Computed values

Formula	Case	Theory	Remark	Result
a-SiCN:H with 39 at.% H (modeled as Si36N22C28H54)	reaction Si-C + CH3OH → Si-OCH3 + H-C of one molecule with one Si-C bond, transition state for one representative 1.87 Å Si–C bond, attacked Si coordinated by 1 N and 3 C, leaving C by 2 H and 2 Si at 105°, 113° and 117° to that bond	r2SCAN+rVV10	the glass is a bond-switching model	imaginary wavenumber with the rest of the glass held still 1118 cm-1; distance from the attacked Si to the leaving C 2.21 Å; distance from the attacked Si to the molecule's O 1.91 Å; distance from the molecule's O to the transferred H 1.19 Å; distance from the leaving C to the transferred H 1.36 Å
the reaction Al(N(CH3)2)3* + TaBr5* → Al(N(CH3)2)3Br* + TaBr4* on Al-terminated Al3Ta(110)	-	optB88-vdW//rev-vdW-DF2	this method puts whole depositions too far uphill	reaction energy (each species adsorbed separately) -0.81 eV
α-cristobalite SiO2(101) precovered with 4.9 F/nm², with 0.6 O/nm² each then replaced by 2 F	lateral cell area of 1.63 nm²	r2SCAN+rVV10	-	highest occupied level of the slab's upper half (relative to vacuum) -9.46 eV; lowest unoccupied level of the slab's upper half (relative to vacuum) -2.34 eV
amorphous Al2O3 with 7.2 OH per nm²	reaction O-H* + Ru(EtCp)2 → O-Ru(EtCp)* + EtCpH (Ru(EtCp)2 = bis(ethylcyclopentadienyl)ruthenium) at a full inhibitor layer of acetic acid (bound by AcOH + OH* → C2H3O2* + H2O; 5.4 per nm²), less one molecule per cell,, 1.11 nm² cell, gas at 10 Pa	transition-state theory on rev-vdW-DF2//r2SCAN+rVV10	not checked against measurements; from a constrained structure, not a true saddle; one patch of a glass that a learned potential made; the reference layer relaxed to a lower form; the slab has a lower form; with estimated vibrations	log10 of the net rate per site in s⁻¹, ignoring competing reactions (150 °C) -25.6; log10 of the net rate per site in s⁻¹, ignoring competing reactions (250 °C) -21.2; log10 of the net rate per site in s⁻¹, ignoring competing reactions (350 °C) -18.2
Ge-Ge scission by H2F3⁻(aq) (Ge model cluster: Ge(GeH3)(OH)2-GeH3)	microsolvated by 3 extra waters, 1 mol/L etchant, associative route	ωB97M-V/C-PCM//B3LYP-D4	this method missed its lab check; the change with temperature is unreliable; ωB97M-V's barriers for Ge and SiGe are far above those from measured etch rates	log10 of the Eyring rate per bond in s⁻¹ (80 °C, 1 mol/L of etchant) -6.2
the gas-phase reaction SnCl4(NMe3) → SnCl4 + NMe3	-	a collision-limit estimate on ωB97M(2)//PBE0-D3(BJ)	not checked against measurements	log10 of an upper bound on the high-pressure rate constant in s⁻¹ (200 °C) 10.1; log10 of an upper bound on the high-pressure rate constant in s⁻¹ (300 °C) 11.6; log10 of an upper bound on the high-pressure rate constant in s⁻¹ (400 °C) 12.6
rutile TiO2 with 2 Al_Ti and 1 V_O per 8-f.u. cell	film orientation: (001), biaxial strain: +2%, space group: Cm, configuration: lowest in energy found, axes: ideal rutile with a ≤ b, conditions: single domain, 0 K, fixed strain	LDA	the same calculation in r2SCAN+rVV10 missed its lab check; undoped rutile TiO2 comes out much too soft	lowest principal static permittivity 26.7; middle principal static permittivity 31.0; highest principal static permittivity 74.6
aniline adsorbed on bare θ-TaN(0001), ending in Ta	non-dissociative adsorption, θ = 1.12 nm⁻²	rev-vdW-DF2	the same calculation in r2SCAN+rVV10 missed its lab check; the surface is metastable, as it has a lower form	adsorption energy (negative if bound) -4.00 eV
*CH2CN + *O → *CHCN + *OH on Cu(111)	-	rev-vdW-DF2	-	C-H distance in the transition state (breaking bond) 1.39 Å; H-O distance in the transition state (forming bond) 1.26 Å; magnitude of the transition state's imaginary frequency (rigid slab) 1409 cm-1; net Bader charge on the adsorbate in the transition state -1.42 e; zero-point correction to the forward barrier -0.16 eV
In-Ga-Zn oxide (amorphous, 5:1:6 metal atomic ratio)	O atom (bonded to 1 In and 2 Zn; 2.55 Å from the defect) at an O vacancy holding one H (charge -1; as H on metal; the missing O was bonded to 4 In; nearest metals In at 1.7 Å, In at 2.2 Å, In at 2.3 Å, In at 2.6 Å and In at 3.7 Å)	r²SCAN	not checked against measurements; a learned potential made the glass; it may ionize in a larger cell; metals trap two of the electrons, and in HSE06 such forms are almost never as stable as charge +1; without the cell's charged background, about 0.2 eV higher per unit of positive charge; with the core hole its sign may differ	initial-state O 1s binding-energy shift (relative to its element's mean in the defect-free film) -0.52 eV; initial-state O 1s binding-energy shift (relative to the same atom without the defect) 0.14 eV
near-interfacial (V_O + 2 H) defect in the a-Al2O3/bixbyite In2O3(001) heterostructure	in bixbyite In2O3, 4.7 Å from interface 1	HSE06	one site in one model; the passivant doesn't stay bonded at the defect; this method missed its lab check	transition level above valence band of bixbyite In2O3 (+4/+2) 2.07 eV
reaction [Pb(H2O)6]²⁺ + H3SiO4⁻ ⇌ [Pb(H3SiO4)(H2O)3]⁺ + 3 H2O in aqueous solution	ligand, in any protonation state: silicate	PBE0-D3(BJ)/SMD//B3LYP-D4 with no outer waters	the same calculation in ωB97M-V/SMD missed its lab check; the method's mean absolute error on like measurements is 8.8 log units	log10 of the binding constant at 25 °C 13.4